{"compound": "free-standing Hf0.5Zr0.5O2 slab (parent phase: tetragonal P42/nmc, orientation: (001), cation layers: 8)", "system": "indexed with a = 3.6 Å, b = 3.6 Å, c = 5.2 Å, alternating Hf/Zr layers, coverage of 2 H2O per 26 Å² surface cell on each side", "method": "HSE06 on r2SCAN+rVV10 geometries", "remark": "not checked against measurements; it may have no barrier to the lower form; sensitive to the arrangement of H; only metastable; the k-mesh can miss a band edge", "electron affinity (EA) from the bulk conduction band minimum, higher-vacuum-level face [eV]": 0.99, "electron affinity E_vac − EC (bulk EC, lower of the two faces' vacuum levels) [eV]": 0.13}